Simulation summary

r²SCAN predicts that Pb2ScTaO6 (P4/mmm) has a ρ_calc of 9.065 g/cm3, an average nearest-neighbor distance of 2.145 angstrom, an a of 4.056 angstrom, a lattice constant c of 8.197 angstrom and an average Sc-site bond length (6 nearest neighbors) of 2.065 angstrom.